{"compound": "tetragonal Mg5AgIn4", "space_group": "P4/mmm", "method": "DFT-HSE06", "theoretical energy gap [eV]": 0.00}
{"compound": "GeP", "system": "selenium atom occupying a phosphorus lattice site in a sheet, 1 in 24", "method": "PET-MAD-S 1.6 (machine-learned potential)", "substitutional energy [eV]": 0.06}
{"compound": "monoclinic Sc5Se8", "space_group": "C2/m", "system": "neutral antisite selenium on the scandium sublattice (site 2 of 3), 26-atom cell, Se-rich", "method": "MACE-MPA-0 (machine-learned potential)", "defect formation enthalpy ΔHf [eV]": 0.93}
{"compound": "TaWS4", "space_group": "Pmmn", "system": "neutral Ta-on-W antisite, 24-atom cell", "method": "r2SCAN+SOC", "density of states N(E) averaged over approximately EF ± 0.4 eV [states/eV per atom]": 0.431}